Relaxed structures from a DFT study of interstitial H near the interface of SiO2 on the polar faces of GaN

They can include metastable forms and reference structures, such as a clean host or a free molecule. Learned potentials proposed many of the starting structures, and made any amorphous part.

A periodic cell (Ga158H13N150O146Si66, charge +1), relaxed in HSE06:
533
Lattice="11.0371 11.4701 0 -11.9201 11.4701 0 0.483 -0.349 25.1699" pbc="T T T"
N -9.174 8.863 0.444
N -3.022 7.215 0.521
N 2.304 8.86 0.454
N -3.46 18.69 0.513
N -6.886 11.129 0.613
N 4.596 11.128 0.619
N -2.097 4.194 0.718
N 3.226 5.746 0.725
N 0.12 6.489 0.734
N -6.068 8.026 0.698
N 5.413 8.028 0.698
N -2.537 15.667 0.704
N -5.671 16.366 0.748
N 2.785 17.215 0.722
N -0.32 17.964 0.724
N -0.769 9.573 0.837
N 5.807 16.361 0.76
N -1.209 21.049 0.836
N -1.165 1.202 0.922
N 1.01 3.48 0.864
N -3.759 10.366 0.857
N 7.72 10.367 0.863
N -10.029 11.945 0.856
N 1.447 11.938 0.869
N -1.607 12.671 0.911
N -4.723 13.409 0.901
N 6.757 13.407 0.919
N 0.573 14.949 0.854
N -7.81 14.205 0.973
N 3.673 14.202 0.982
Ga -7.405 9.363 1.221
Ga 4.075 9.363 1.226
Ga -3.465 5.444 1.274
Ga 1.882 7.074 1.272
Ga -1.225 7.746 1.259
Ga -4.281 8.56 1.33
Ga 7.2 8.56 1.331
Ga -10.447 10.102 1.318
Ga 1.027 10.097 1.328
Ga -3.905 16.917 1.261
Ga 1.444 18.546 1.264
Ga -1.663 19.22 1.255
Ga 2.764 4.009 1.441
Ga -0.356 4.749 1.374
Ga 5 6.218 1.371
Ga -5.162 11.598 1.387
Ga 6.316 11.595 1.401
Ga -8.201 12.366 1.357
Ga 3.279 12.364 1.361
Ga -2.943 13.915 1.433
Ga 2.325 15.477 1.438
Ga -0.793 16.221 1.358
Ga 4.558 17.686 1.376
Ga 0.564 1.714 1.508
Ga -2.501 2.443 1.452
Ga -2.024 10.901 1.494
Ga 9.455 10.903 1.502
Ga 0.121 13.186 1.502
Ga -6.04 14.67 1.522
Ga 5.441 14.668 1.54
N -1.228 7.784 3.248
N -7.385 9.329 3.221
N 4.095 9.33 3.231
N 1.463 18.528 3.247
N -1.665 19.258 3.248
N -0.332 4.732 3.334
N -3.417 5.503 3.265
N -6.488 6.266 3.317
N 4.989 6.272 3.314
N 1.901 7.059 3.256
N -4.287 8.545 3.283
N 7.193 8.548 3.287
N -10.455 10.082 3.284
N 1.024 10.078 3.289
N -5.167 11.602 3.347
N -8.241 12.371 3.337
N 3.241 12.37 3.344
N -0.769 16.203 3.316
N -3.858 16.978 3.255
N 0.583 1.688 3.431
N -2.524 2.445 3.406
N 2.767 3.991 3.376
N -2.06 10.855 3.418
N 9.418 10.858 3.427
N 6.314 11.6 3.365
N 0.143 13.158 3.422
N -2.967 13.917 3.385
N -6.049 14.674 3.436
N 2.329 15.458 3.372
N 5.432 14.67 3.454
Ga 3.221 5.785 3.944
Ga 0.121 6.534 3.899
Ga -2.972 7.269 3.936
Ga -6.063 8.06 3.919
Ga 5.418 8.062 3.924
Ga -9.127 8.826 3.924
Ga 2.352 8.827 3.932
Ga -0.737 9.549 3.942
Ga -2.54 15.719 3.948
Ga 2.779 17.251 3.943
Ga -0.314 18.001 3.89
Ga -3.41 18.741 3.933
Ga -1.176 21.025 3.944
Ga -1.188 1.178 4.036
Ga 1.002 3.483 4.001
Ga -2.104 4.247 3.97
Ga -5.16 5.007 3.984
Ga -3.842 10.324 3.964
Ga 7.64 10.325 3.979
Ga -6.932 11.089 3.954
Ga 4.547 11.089 3.969
Ga -10.007 11.858 3.966
Ga 1.471 11.857 3.961
Ga -1.63 12.65 4.016
Ga -4.727 13.382 4.001
Ga 6.754 13.379 4.024
Ga -7.832 14.161 3.993
Ga 3.645 14.16 4.004
Ga 0.562 14.954 3.991
Ga -5.604 16.48 3.969
N 1.003 3.468 5.939
N -2.106 4.242 5.925
N -5.167 5.006 5.934
N 3.241 5.778 5.892
N 0.131 6.531 5.873
N -2.97 7.278 5.902
N -6.049 8.055 5.893
N 5.435 8.062 5.904
N -9.122 8.834 5.888
N 2.358 8.836 5.899
N -0.729 9.561 5.895
N -3.841 10.326 5.92
N 7.645 10.327 5.942
N -6.928 11.095 5.919
N 4.553 11.096 5.94
N -10.021 11.86 5.926
N 1.458 11.858 5.916
N -4.741 13.393 5.938
N -7.834 14.171 5.944
N 0.565 14.937 5.923
N -2.538 15.715 5.899
N -5.616 16.482 5.919
N 2.797 17.237 5.891
N -0.3 17.993 5.863
N -3.406 18.751 5.903
N -1.169 21.04 5.901
N -1.629 12.637 5.964
N 9.851 12.634 5.99
N 6.744 13.389 5.966
N 3.644 14.17 5.957
Ga 2.767 4.007 6.533
Ga -0.331 4.744 6.517
Ga 1.909 7.044 6.493
Ga -1.207 7.797 6.527
Ga -2.062 10.823 6.531
Ga -8.258 12.371 6.538
Ga 3.211 12.372 6.549
Ga -2.974 13.924 6.521
Ga -6.054 14.694 6.541
Ga 2.316 15.471 6.549
Ga -0.764 16.205 6.514
Ga 1.477 18.512 6.49
Ga -1.626 19.264 6.506
Ga 0.598 1.677 6.572
Ga -3.42 5.512 6.593
Ga -6.488 6.277 6.565
Ga 4.995 6.286 6.569
Ga -4.287 8.551 6.561
Ga 7.197 8.552 6.569
Ga -7.36 9.316 6.563
Ga 4.118 9.317 6.577
Ga 1.014 10.089 6.559
Ga 9.419 10.822 6.566
Ga -5.159 11.604 6.554
Ga 6.324 11.601 6.577
Ga 0.157 13.148 6.553
Ga 8.509 13.922 6.557
Ga 5.423 14.692 6.556
Ga -3.859 16.969 6.558
Ga 0.581 21.554 6.561
N 1.931 7.047 8.423
N -2.992 13.919 8.45
N 1.508 18.516 8.419
N 2.748 4.031 8.472
N -0.341 4.732 8.461
N -6.478 6.274 8.529
N 5.01 6.298 8.547
N -1.216 7.803 8.482
N -4.276 8.557 8.527
N -7.342 9.32 8.541
N 1.011 10.098 8.535
N -2.044 10.811 8.481
N 9.433 10.806 8.534
N -5.149 11.613 8.511
N 6.337 11.602 8.542
N -8.26 12.38 8.492
N 3.2 12.38 8.504
N 0.169 13.14 8.512
N 8.499 13.909 8.498
N -6.066 14.709 8.492
N 5.414 14.697 8.51
N 2.285 15.484 8.493
N -0.768 16.181 8.461
N -3.876 16.952 8.518
N -1.614 19.265 8.454
N 0.583 21.561 8.541
N 0.613 1.675 8.552
N -3.435 5.503 8.562
N 7.223 8.544 8.555
N 4.135 9.319 8.571
Ga 0.158 6.533 8.989
Ga -1.647 12.639 8.994
Ga -7.856 14.206 9.043
Ga -0.253 17.979 8.98
Ga 1.002 3.508 9.117
Ga -2.096 4.217 9.135
Ga 2.317 8.799 9.114
Ga -3.803 10.343 9.15
Ga -6.92 11.136 9.109
Ga 4.548 11.15 9.107
Ga 9.835 12.627 9.063
Ga -4.749 13.421 9.111
Ga 6.73 13.417 9.132
Ga 3.614 14.205 9.056
Ga -2.532 15.677 9.107
Ga -3.353 18.714 9.084
Ga 1.904 20.265 9.127
Ga 3.231 5.792 9.162
Ga -2.964 7.285 9.189
Ga -6.011 8.028 9.196
Ga 5.484 8.045 9.223
Ga -0.737 9.549 9.19
Ga 7.673 10.323 9.206
Ga -9.982 11.853 9.186
Ga 1.461 11.867 9.21
Ga 0.544 14.927 9.173
Ga -5.643 16.461 9.223
Ga 5.831 16.46 9.235
Ga 2.788 17.245 9.168
Ga -1.159 21.004 9.205
N -0.158 17.953 10.845
N 0.216 6.539 10.857
N -1.683 12.649 10.87
N -7.922 14.243 10.927
N 3.553 14.242 10.946
N 9.849 12.627 10.981
N -3.233 18.586 11.042
N 0.941 3.511 11.128
N -2.105 4.189 11.082
N 3.248 5.801 11.085
N -9.097 8.81 11.075
N 2.312 8.811 11.063
N -3.742 10.373 11.097
N -6.938 11.16 11.091
N 4.518 11.185 11.089
N -4.792 13.435 11.062
N 6.694 13.457 11.092
N -2.542 15.655 11.05
N 2.812 17.237 11.093
N -2.97 7.27 11.168
N -5.991 8.059 11.217
N -0.711 9.493 11.229
N 7.703 10.39 11.163
N 0.469 14.89 11.201
N -5.697 16.448 11.248
N -1.118 20.931 11.229
N 5.436 8.118 11.3
N -9.964 11.885 11.273
N 1.478 11.874 11.275
N 5.784 16.439 11.252
H -3.818 19.362 11.308
Ga 4.024 9.392 11.423
Ga 0.551 1.681 11.45
Ga -7.344 9.352 11.455
Ga -0.37 4.869 11.591
Ga -2.989 13.87 11.64
Ga -0.797 16.299 11.59
Ga -1.139 7.609 11.658
Ga -1.953 10.913 11.658
Ga -5.117 11.636 11.681
Ga 6.312 11.719 11.722
Ga -8.145 12.533 11.732
Ga 3.277 12.535 11.705
Ga -0.013 13.043 11.689
Ga 8.508 13.876 11.701
Ga -6.192 14.598 11.706
Ga 5.276 14.619 11.717
Ga -1.457 19.045 11.668
Ga 2.751 4.033 11.758
Ga -3.45 5.452 11.763
Ga 1.886 7.008 11.768
Ga 9.523 10.848 11.756
Ga 2.279 15.481 11.78
Ga -3.883 16.862 11.757
Ga 1.492 18.472 11.768
Ga -4.208 8.627 11.872
Ga 1.048 10.042 11.914
Ga 0.656 21.504 11.912
Ga 4.914 6.28 11.983
Ga 4.484 17.753 11.963
Ga 6.755 9.113 12.284
O -1.27 17.528 13.043
O -0.852 6.044 13.052
O -0.96 11.808 13.16
O -7.052 13.53 13.189
O 4.494 13.471 13.191
H 2.72 3.949 13.286
H 1.689 6.92 13.282
O 6.072 10.755 13.296
H 2.31 15.401 13.309
H 1.246 18.426 13.278
O -5.273 11.329 13.421
O 10.158 11.377 13.393
O 8.342 13.318 13.416
O -2.969 13.47 13.405
O -3.714 16.808 13.542
O -3.296 5.305 13.55
O 1.409 9.708 13.65
O -9.984 9.762 13.647
O -4.079 8.962 13.659
O 4.773 6.393 13.8
O 4.333 17.874 13.787
O 7.487 8.84 13.925
Si -1.875 5.563 14.238
Si -2.093 12.406 14.231
Si -2.296 17.065 14.237
Si 9.192 12.288 14.324
Si -4.408 10.378 14.381
Si 6.962 10.23 14.62
O -2.979 11.134 14.718
Si -6.983 13.896 14.799
Si 4.51 13.869 14.797
O -1.351 4.207 14.918
O 3.137 8.081 14.925
O -5.875 15.099 14.867
O 5.606 15.076 14.883
O -1.757 15.729 14.941
Si -9.11 9.482 14.956
Si 2.296 9.461 14.954
O -7.932 10.607 14.97
O 3.391 10.671 15.009
O 8.127 11.261 15.015
O 2.67 19.518 14.965
Si 3.888 6.662 15.129
Si 3.476 18.129 15.134
O 2.771 5.474 15.299
O -1.858 6.787 15.294
O 3.058 14.345 15.311
O -8.433 14.391 15.31
O 2.388 16.917 15.319
O -2.299 18.293 15.287
O -0.963 1.642 15.404
O -1.336 13.156 15.442
O 0.951 3.445 15.658
O -5.372 10.258 15.688
O 4.976 12.608 15.688
O -6.526 12.664 15.721
O 0.54 14.959 15.69
O 5.871 10.126 15.794
Si -0.621 3.15 15.896
Si 2.449 4.008 15.913
Si -1.03 14.675 15.924
Si 2.055 15.462 15.935
O -4.112 5.799 16.036
Si -6.745 11.073 15.973
Si 4.573 11.074 16.035
O -4.566 17.299 16.018
Si -5.157 15.773 16.16
Si 6.322 15.752 16.177
O 1.44 9.495 16.304
O 1.043 21.065 16.289
Si -2.97 6.906 16.449
Si -3.419 18.397 16.436
O -6.699 6.753 16.544
O 4.746 6.754 16.54
O -3.318 8.479 16.662
O 8.158 8.504 16.674
O 7.435 14.721 16.71
O -4.028 14.759 16.694
O -1.034 9.856 16.89
O -1.466 21.332 16.867
O -6.312 15.893 17.292
O 5.165 15.881 17.304
O -1.155 3.29 17.436
O 2.573 4.116 17.495
Si -2.513 9.616 17.507
Si 0.435 9.568 17.536
Si 8.993 9.621 17.524
O -7.229 10.798 17.488
O 4.088 10.872 17.547
O -1.587 14.812 17.454
O 2.199 15.539 17.519
Si 0.016 21.065 17.506
O -3.427 10.936 17.692
O 8.054 10.917 17.724
Si 5.246 5.906 17.855
O -2.376 6.436 17.874
Si 4.816 17.371 17.863
O -2.831 17.921 17.862
Si -2.674 3.156 18.044
Si -3.114 14.656 18.037
O 0.479 8.156 18.344
O 0.068 19.639 18.292
O -10.617 10.798 18.529
O 0.878 10.782 18.532
O -4.885 6.382 18.694
O 6.579 6.4 18.683
O 8.107 13.249 18.829
O -3.359 13.267 18.803
Si 2.714 4.844 18.911
O 4.039 5.783 18.912
Si 2.283 16.313 18.918
O 3.609 17.252 18.922
O -2.168 9.162 19.026
O 9.365 9.175 19.036
Si -7.058 11.28 19.023
Si -3.938 11.773 18.998
Si 7.532 11.755 19.02
O -3.12 4.322 19.086
Si -3.351 5.929 19.068
Si 4.388 11.303 19.081
O -3.576 15.811 19.084
Si -3.805 17.418 19.059
O 1.434 5.785 19.21
O -5.525 11.749 19.172
O 5.942 11.712 19.155
O 0.996 17.263 19.158
O -7.96 12.605 19.271
O 3.54 12.651 19.364
Si 0.968 7.278 19.617
Si 0.532 18.756 19.573
O 2.87 3.625 19.936
O -7.476 10.032 19.997
O 3.995 10.04 20.037
O 2.396 15.121 19.983
Si -10.754 11.313 20.066
Si 0.719 11.307 20.067
O 1.815 19.485 20.227
O 1.631 1.373 20.305
O 2.253 8.017 20.255
O -3.353 11.073 20.344
O 1.169 12.843 20.309
Si -8.813 13.546 20.285
Si 2.633 13.574 20.343
Si -2.086 10.079 20.365
Si 9.412 10.091 20.38
O 8.12 11.055 20.364
O -3.335 18.075 20.448
O -2.885 6.579 20.461
O -0.816 11.067 20.477
O 10.668 11.094 20.496
O -0.705 18.589 20.63
O -0.262 7.113 20.677
Si -8.628 9.348 20.925
Si 2.838 9.352 20.955
O -9.831 10.42 21.035
O 1.639 10.428 21.054
Si -1.731 7.341 21.304
Si -2.164 18.818 21.287
O -2.034 8.925 21.478
O -2.451 20.402 21.486
O -7.964 13.655 21.652
O 3.451 13.682 21.73
O -6.575 11.518 22.349
O 4.911 11.542 22.343
O -8.244 8.914 22.449
O 3.228 8.924 22.477
O -1.838 6.748 22.831
Si -7.095 12.957 22.802
Si 4.37 12.964 22.829
O -2.278 18.222 22.815
O -5.755 8.967 23.423
O 5.72 8.973 23.423
O 4.933 4.503 23.502
O 1.126 7.646 23.54
O 4.498 15.985 23.498
O -0.858 16.079 23.549
O 0.688 19.124 23.527
O -1.694 2.238 23.635
O -0.418 4.599 23.561
O 2.338 5.048 23.574
O -5.887 13.727 23.567
O -2.123 13.711 23.622
O 5.576 13.732 23.596
O -3.552 15.89 23.645
O 1.897 16.519 23.57
O -3.112 4.421 23.658
O -4.51 6.57 23.67
O 6.972 6.576 23.663
O 1.119 1.184 23.751
O 4.274 6.929 23.823
O -3.166 8.638 23.85
O 8.314 8.644 23.845
Si 2.293 8.697 23.8
Ga -5.876 10.708 23.785
O -1.571 10.654 23.844
Ga 5.602 10.716 23.782
O -4.131 11.226 23.824
O 7.346 11.23 23.83
O 0.687 12.651 23.753
O 3.826 18.403 23.822
Si 1.862 20.171 23.779
Ga 0.772 5.895 23.941
O -9.802 10.207 23.877
O 1.649 10.196 23.896
O 9.907 10.657 23.851
Ga 0.333 17.374 23.931
Si -3.394 18.53 23.942
Si -2.957 7.053 23.953
O -8.226 12.528 23.952
O 3.265 12.486 23.984
Si -2.122 15.248 24.049
Ga -5.314 15.484 23.962
Ga 6.163 15.489 23.977
Ga -0.624 0.898 24.114
Si -1.685 3.775 24.063
Si 3.785 5.396 24.097
Si -5.744 7.568 24.099
Si 5.737 7.573 24.097
Ga -1.062 12.365 24.105
Si 3.343 16.868 24.095
Si -3.035 10.171 24.259
Si 8.442 10.175 24.264
Si 1.873 11.742 24.282
Si -9.6 11.756 24.267
H 1.501 3.075 25.013
H -0.338 9.345 24.992
H -4.269 13.024 25.047
H 1.068 14.542 25.003
H -0.785 20.824 24.991
H 7.213 13.023 25.065
H -7.252 13.871 25.128
H 4.251 13.87 25.139
